Computed values

cubic GeCr2O4 (Fd-3m) / SevenNet-l3i5 (machine-learned potential) (remark: not the ground state) / Hill shear modulus 14.55 GPa / VRH-averaged elastic modulus E 42.61 GPa / single-crystal elastic constant C11 228.6 GPa / single-crystal elastic constant C12 185.4 GPa / single-crystal elastic constant C44 11.11 GPa
orthorhombic Ni2MnCo3Fe2 (Pmmm) / PET-OMat-S (machine-learned potential) / Hill shear modulus 81.45 GPa / VRH-averaged elastic modulus E 200.8 GPa / Poisson's ratio (Voigt–Reuss–Hill average) 0.232 / longitudinal wave speed cL in a polycrystal 5.215 km/s / speed of sound (shear waves, polycrystal) 3.079 km/s / ΘD (elastic) 454.9 K